[transition-state theory on RPBE//r2SCAN+rVV10] H/Ge(110), reaction GeH3SiH3(g) + H* → GeH3* + SiH4(g) (exchange with a surface group; the molecule's Ge atom gives one of its own H atoms to the leaving group, and takes the surface's) at a surface Ge atom, 1.36 nm² simulation cell (remark: not checked against measurements): log10 of the rate in s⁻¹ per unoccupied site for gas-phase reactant at 1 Torr crossing the barrier at 300 °C = -11.6, log10 of the rate in s⁻¹ per unoccupied site for gas-phase reactant at 1 Torr crossing the barrier at 400 °C = -9.4, log10 of the rate in s⁻¹ per unoccupied site for gas-phase reactant at 1 Torr crossing the barrier at 500 °C = -7.8
[r2SCAN+rVV10] clean InAs(001)-β2(2×4), reaction Ga(CH3)3(g) → Ga(CH3)2* + CH3* (dissociative adsorption) at the two atoms of one dimer (bare As and bare As), the dimer is a top one, 2.96 nm² cell: ZPE contribution to the surface reaction barrier Ea, referenced to the adsorbed reactant = 0.00 eV, zero-point energy correction to the transition-state energy relative to the separated reactants = 0.03 eV, change in the pre-reaction adsorption energy on including ZPE = 0.04 eV, zero-point energy correction to the reaction energy from the separated reactants to the product = 0.08 eV